{"compound": "Au₄Hf₃Sn₄", "space_group": "#121", "method": "DFT (r2SCAN)", "average Bader volume of Hf [Å^3]": 15.4, "average Bader volume of Au [Å^3]": 28.7, "average Bader volume of Sn [Å^3]": 25.7}
{"compound": "GaAlVF6", "space_group": "P312", "method": "r2SCAN+U", "average Bader volume of Ga [Å^3]": 23.8, "average Bader volume of Al [Å^3]": 3.0, "average Bader volume of V [Å^3]": 11.1, "average Bader volume of F [Å^3]": 15.3}
{"compound": "AuSeSn₄Te₂", "space_group": "#10", "method": "r2SCAN+rVV10", "average Bader volume of Au [Å^3]": 27.1, "average Bader volume of Sn [Å^3]": 23.3, "average Bader volume of Te [Å^3]": 34.9, "average Bader volume of Se [Å^3]": 28.2}
{"compound": "Au₄CrZn₃", "space_group": "#166", "method": "DFT (r2SCAN)", "average Bader volume of Cr [Å^3]": 11.2, "average Bader volume of Au [Å^3]": 20.4, "average Bader volume of Zn [Å^3]": 11.5}
{"compound": "Ca2CuO2Br", "space_group": "R-3m", "method": "DFT (r2SCAN)", "average Bader volume of Ca [Å^3]": 13.0, "average Bader volume of Cu [Å^3]": 21.5, "average Bader volume of O [Å^3]": 16.6, "average Bader volume of Br [Å^3]": 33.1}
{"compound": "Ag₄Zn₃Zr₂", "space_group": "#69", "method": "DFT (r2SCAN)", "average Bader volume of Zr [Å^3]": 15.4, "average Bader volume of Ag [Å^3]": 19.3, "average Bader volume of Zn [Å^3]": 14.7}
{"compound": "Ca₂NiPdSn₄", "space_group": "#38", "method": "DFT (r2SCAN)", "average Bader volume of Ca [Å^3]": 14.5, "average Bader volume of Ni [Å^3]": 17.6, "average Bader volume of Pd [Å^3]": 22.9, "average Bader volume of Sn [Å^3]": 27.6}
{"compound": "Sr2Pt3InGa4", "space_group": "P-4m2", "method": "DFT (r2SCAN)", "average Bader volume of Sr [Å^3]": 18.3, "average Bader volume of Pt [Å^3]": 27.3, "average Bader volume of In [Å^3]": 21.7, "average Bader volume of Ga [Å^3]": 16.6}
{"compound": "SSb₂Y₃", "space_group": "#71", "method": "r2SCAN+rVV10", "average Bader volume of Y [Å^3]": 16.4, "average Bader volume of Sb [Å^3]": 40.2, "average Bader volume of S [Å^3]": 30.4}
{"compound": "CuHfInS₃", "space_group": "#63", "method": "DFT (r2SCAN)", "average Bader volume of Cu [Å^3]": 12.3, "average Bader volume of In [Å^3]": 26.1, "average Bader volume of Hf [Å^3]": 12.2, "average Bader volume of S [Å^3]": 25.1}
{"compound": "CuGa₄PtY₂", "space_group": "#38", "method": "DFT (r2SCAN)", "average Bader volume of Y [Å^3]": 15.2, "average Bader volume of Pt [Å^3]": 24.4, "average Bader volume of Cu [Å^3]": 16.9, "average Bader volume of Ga [Å^3]": 17.9}
{"compound": "As₄Ba₂MnPd₃", "space_group": "#115", "method": "DFT (r2SCAN)", "average Bader volume of Ba [Å^3]": 24.6, "average Bader volume of Mn [Å^3]": 14.4, "average Bader volume of Pd [Å^3]": 20.1, "average Bader volume of As [Å^3]": 22.5}
{"compound": "Sr4Cu3Zn", "space_group": "Pmm2", "method": "DFT (r2SCAN)", "average Bader volume of Sr [Å^3]": 24.3, "average Bader volume of Cu [Å^3]": 33.5, "average Bader volume of Zn [Å^3]": 35.1}
{"compound": "AlCoMnO₄", "space_group": "#91", "method": "r2SCAN+U", "average Bader volume of Co [Å^3]": 11.0, "average Bader volume of Mn [Å^3]": 7.8, "average Bader volume of Al [Å^3]": 3.2, "average Bader volume of O [Å^3]": 12.2}
{"compound": "AlAu₆Ba₂Ge", "space_group": "#71", "method": "DFT (r2SCAN)", "average Bader volume of Ba [Å^3]": 27.4, "average Bader volume of Au [Å^3]": 29.2, "average Bader volume of Al [Å^3]": 6.2, "average Bader volume of Ge [Å^3]": 15.3}
{"compound": "AlCr₆Ge", "space_group": "#200", "method": "DFT (r2SCAN)", "average Bader volume of Cr [Å^3]": 12.8, "average Bader volume of Al [Å^3]": 10.7, "average Bader volume of Ge [Å^3]": 17.1}
{"compound": "AtLaNa₂O₆", "space_group": "#148", "method": "DFT (r2SCAN)", "average Bader volume of Na [Å^3]": 8.9, "average Bader volume of La [Å^3]": 19.1, "average Bader volume of At [Å^3]": 11.2, "average Bader volume of O [Å^3]": 16.5}
{"compound": "I₈K₃MnNa₃", "space_group": "#166", "method": "r2SCAN+U+rVV10", "average Bader volume of K [Å^3]": 22.5, "average Bader volume of Na [Å^3]": 10.3, "average Bader volume of Mn [Å^3]": 14.3, "average Bader volume of I [Å^3]": 55.3}
{"compound": "C₃Ge₃Sc₄V₂", "space_group": "#15", "method": "DFT (r2SCAN)", "average Bader volume of Sc [Å^3]": 10.2, "average Bader volume of V [Å^3]": 9.7, "average Bader volume of Ge [Å^3]": 23.5, "average Bader volume of C [Å^3]": 14.6}
{"compound": "CsTm2Cu3Se5", "space_group": "Cmcm", "method": "DFT (r2SCAN)", "average Bader volume of Cs [Å^3]": 33.1, "average Bader volume of Tm [Å^3]": 14.9, "average Bader volume of Cu [Å^3]": 15.0, "average Bader volume of Se [Å^3]": 29.5}
{"compound": "KCaInCl4", "space_group": "I4mm", "method": "r2SCAN+rVV10", "average Bader volume of K [Å^3]": 22.9, "average Bader volume of Ca [Å^3]": 12.4, "average Bader volume of In [Å^3]": 35.3, "average Bader volume of Cl [Å^3]": 35.3}
{"compound": "Al₁₁La₅Ni₆", "space_group": "#65", "method": "DFT (r2SCAN)", "average Bader volume of La [Å^3]": 21.8, "average Bader volume of Ni [Å^3]": 21.9, "average Bader volume of Al [Å^3]": 15.4}
{"compound": "BaNa₄Se₆Si₂", "space_group": "#5", "method": "r2SCAN+rVV10", "average Bader volume of Na [Å^3]": 10.0, "average Bader volume of Ba [Å^3]": 27.7, "average Bader volume of Si [Å^3]": 11.0, "average Bader volume of Se [Å^3]": 41.4}
{"compound": "La2MgIr4Si3", "space_group": "P-4m2", "method": "DFT (r2SCAN)", "average Bader volume of La [Å^3]": 19.7, "average Bader volume of Mg [Å^3]": 5.4, "average Bader volume of Ir [Å^3]": 24.4, "average Bader volume of Si [Å^3]": 12.7}
{"compound": "PtSc₂Zn", "space_group": "#123", "method": "DFT (r2SCAN)", "average Bader volume of Sc [Å^3]": 11.1, "average Bader volume of Pt [Å^3]": 27.1, "average Bader volume of Zn [Å^3]": 22.9}
{"compound": "B₂₄LaSr₃", "space_group": "#65", "method": "DFT (r2SCAN)", "average Bader volume of Sr [Å^3]": 16.6, "average Bader volume of La [Å^3]": 19.9, "average Bader volume of B [Å^3]": 9.2}
{"compound": "O₁₀Te₂V₂Zn", "space_group": "#2", "method": "DFT (r2SCAN)", "average Bader volume of Zn [Å^3]": 8.7, "average Bader volume of V [Å^3]": 6.5, "average Bader volume of Te [Å^3]": 16.2, "average Bader volume of O [Å^3]": 12.7}
{"compound": "C₃H₄Cl₂CuN₂S", "space_group": "#14", "method": "r2SCAN+rVV10", "average Bader volume of Cu [Å^3]": 10.9, "average Bader volume of C [Å^3]": 9.4, "average Bader volume of N [Å^3]": 11.0, "average Bader volume of H [Å^3]": 5.2, "average Bader volume of S [Å^3]": 22.8, "average Bader volume of Cl [Å^3]": 28.9}
{"compound": "CoMg₁₄NiO₁₆", "space_group": "#123", "method": "r2SCAN+U", "average Bader volume of Mg [Å^3]": 4.4, "average Bader volume of Ni [Å^3]": 8.7, "average Bader volume of Co [Å^3]": 8.8, "average Bader volume of O [Å^3]": 13.6}
{"compound": "thallium hexafluorosilicate (Tl₂SiF₆)", "space_group": "#225", "method": "DFT (r2SCAN)", "average Bader volume of Tl [Å^3]": 28.4, "average Bader volume of Si [Å^3]": 2.3, "average Bader volume of F [Å^3]": 14.4}
{"compound": "Ag₂F₅Pd", "space_group": "#15", "method": "DFT (r2SCAN)", "average Bader volume of Ag [Å^3]": 18.8, "average Bader volume of Pd [Å^3]": 12.2, "average Bader volume of F [Å^3]": 12.9}
{"compound": "C₂₂H₂₄CuN₆O₁₀", "space_group": "#2", "method": "r2SCAN+rVV10", "average Bader volume of N [Å^3]": 13.4, "average Bader volume of H [Å^3]": 4.7, "average Bader volume of Cu [Å^3]": 9.8, "average Bader volume of C [Å^3]": 9.1, "average Bader volume of O [Å^3]": 17.0}